DFT results

When a neutral Fe vacancy (site 3 of 4) in Fe7Co in R-3m (32-atom cell, Co-rich) is calculated with PET-OMat-S (machine-learned potential), the E_form is 1.93 eV.
We ran r²SCAN on V_Al× (next to 4 Ag, 9 Al and 1 Sr) in SrAg5Al7 in Cm, no. 8 (26-atom host supercell) and found that its average outward relaxation of the first-neighbor shell around the defect is -0.038 Å and its maximum change in position of a host atom is 0.117 Å.
We ran HSE06@PBE on the (110) facet of pyrite-type magnesium ditelluride in Pa-3, no. 205 (5.0-Å-thick slab) and found that its calculated Eg (direct) is 1.895 eV.
We ran GGA-PBEsol on the (10-10) facet of CaLa2Te3 in P-3m1, no. 164 (7.8-Å-thick slab) and found that its near-Fermi-level density of states (DOS, window half-width ≈ 0.2 eV) is 0.949 states/eV per atom.
When the (110) facet of MgHgTe2 in I-42d, no. 122 (11.4-Å-thick slab) is calculated with r²SCAN, the surface energy per unit area is 0.26 J m-2.
We ran r²SCAN on CrIn2Se2S2 in Imma and found that its net magnetic moment μ is 0.52 μB/atom.
We ran r²SCAN on v_V× in a sheet of VSe2H (48-atom host supercell) and found that its net spin magnetisation per cell is 3 μ_B and its largest local spin magnetic moment μ_spin is 0.286 μ_B.
When a neutral Ti vacancy in Ca2TiO4 in Fddd (28-atom cell) is calculated with r²SCAN (remark: doubtful: the run may have ended in a false, metastable or unconverged electronic or spin state), the net spin magnetisation per cell is 4 μ_B and the largest local spin magnetic moment μ_spin is 0.968 μ_B.